First-principles data

crystal	symmetry	case	observed	functional	remark	result
PbSr₂Ba₃O₆	C2	on the lattice of Ba3Sr2CaO6	-	DFT (PBEsol)	-	me* 0.63 m₀
InNaAs	P1̄	-	-	PET-OMAD-S (machine-learned potential)	-	VRH shear modulus G 13.78 GPa; VRH-averaged elastic modulus E 35.94 GPa; Voigt-Reuss-Hill Poisson ratio ν_VRH 0.303; longitudinal wave velocity of the polycrystalline aggregate 3.199 km s⁻¹; polycrystalline transverse sound velocity 1.699 km s⁻¹; Debye temperature from elastic constants 194.2 K
C2H9N4O4As	Cc	-	-	rVV10	without LO-TO splitting	maximum zone-center phonon frequency (no LO-TO splitting) 3418 cm-1
InSeO₃H	P1̄	on the lattice of InSeO3F	-	DFT (r2SCAN)	-	me* 0.61 m₀
TaLi₃SSe₃	R3m	-	-	SevenNet-0 (machine-learned potential)	-	ΔEf -1.1 eV per atom
PtVSe₂Te₂	P3̄m1	on the lattice of TaPtSe2Te2	-	PBEsol+SOC	-	total magnetic moment per atom 0.2 μB/atom
AgSrBaAs	F4̄3m	-	-	PET-MAD-S 1.6 (machine-learned potential)	-	min. optical phonon freq. at Γ (imag. as negative) 75.57 cm-1
BiSnCu₂Au₂	Cmmm	-	-	PET-OMat-S (machine-learned potential)	-	bulk modulus B0 89 GPa
Ni2In-type strontium fluoride	P6₃/mmc	-	-	mBJ	-	calculated bandgap 8.6 eV
fcc argon	-	-	a = 5.311 Å (α, fcc, solid below -189.2 C), density 1.771 g/cm³ (fcc, 0 K)	HSE06+D3	-	unit-cell edge length a 5.619 angstrom; calculated density 1.495 g/cm^3; avg. NN distance rNN 3.973 angstrom
Pb2AsP	Amm2	-	-	PET-MAD-S 1.6 (machine-learned potential)	-	VRH shear modulus G 23.04 GPa; VRH-averaged elastic modulus E 59.10 GPa; Voigt-Reuss-Hill Poisson ratio ν_VRH 0.283; longitudinal wave velocity of the polycrystalline aggregate 3.047 km s⁻¹; polycrystalline transverse sound velocity 1.677 km s⁻¹; Debye temperature from elastic constants 187.0 K
NiFeLa₂O₆	R3̄	-	-	PET-OMat-S (machine-learned potential)	-	min. optical phonon freq. at Γ (imag. as negative) 53.05 cm-1